DFT results

DFT (r2SCAN) run on filled skutterudite LaOs4P12 finished: intensity reflection coefficient at 450 nm = 45 %, intensity reflection coefficient at 550 nm = 43 %, intensity reflection coefficient at 633 nm = 43 %, intensity reflection coefficient at 650 nm = 42 %
DFT (r2SCAN) run on Ba2Pt6InGa (R-3m) finished: calculated band gap with SOC = 0.00 eV
DFT (r2SCAN) run on Zr2MoCu (Fm-3m) finished: absorption cross section per unit volume of a small sphere in water from 400 to 700 nm = 14 μm²/μm³, absorption cross section per unit volume of a small sphere in water from 700 to 1350 nm = 3.4 μm²/μm³
DFT (r2SCAN) run on Cu6TiTaS8 (P-4m2) finished: ε2 at 0.5 eV excluding the intraband (Drude) term = 2.0, ε2 at 0.75 eV excluding the intraband (Drude) term = 0.34, ε2 at 1 eV excluding the intraband (Drude) term = 0.47, ε2 at 1.25 eV excluding the intraband (Drude) term = 1.6, ε2 at 1.5 eV excluding the intraband (Drude) term = 0.45, ε2 at 2 eV excluding the intraband (Drude) term = 0.90
DFT (r2SCAN) run on WCoNiRu (Pmmm) finished: spectral position of the reflectivity minimum = 420 nm, dip reflectance = 63 %
r2SCAN+U run on Sr3TiV2O9 (C2) finished: K/G = 1.55, longitudinal wave speed cL = 7.85 km/s, speed of sound (transverse waves) = 4.62 km/s, average elastic wave velocity vm = 5.12 km/s, Debye temperature (ΘD) = 673 K, theoretical minimum κL = 1.8 W/mK
DFT (r2SCAN) run on CaSc4Zn5 (P4/mmm) finished: mean Ca Bader volume = 14.8 Å^3, mean Sc Bader volume = 12.4 Å^3, mean Zn Bader volume = 26.0 Å^3
r2SCAN+rVV10 run on SrLa2GeN (P4/mmm) finished: heat of formation = -1.00 eV atom⁻¹
r2SCAN+rVV10 run on Cs2CaCuCl6 (I4/mmm) finished: electron density-of-states effective mass = 4.3 m_e, Nc at 300 K = 2.3e+20 per cm³, ΔE to next CB (same spin) = 4.70 eV, hole effective mass mp* = 6.9 m_e, density of states effective mass of holes = 8.8 m_e, effective density of states in the valence band at 300 K = 6.6e+20 per cm³
DFT (r2SCAN) run on Sc2Ni2Si (Immm) finished: elastic tensor component C11 = 239 GPa, elastic tensor component C12 = 95.8 GPa, elastic tensor component C13 = 102 GPa, elastic tensor component C22 = 258 GPa, elastic tensor component C23 = 71.1 GPa, elastic tensor component C33 = 164 GPa
DFT (r2SCAN) run on MgPd2Al2 (P4/mbm) finished: heat of formation = -0.74 eV atom⁻¹
DFT (r2SCAN) run on La2PdGa10 (I4/mmm) finished: unscreened Drude plasma frequency ħω_p = 3.45 eV, smallest principal value of unscreened ħω_p = 2.30 eV, ħω of the lowest plasmon = 13.69 eV, negative of the ratio of the real to the imaginary part of the permittivity at 633 nm = 0.16, solar absorptance αs (opaque) = 36 %, T_vis of a 10 nm film = 16 %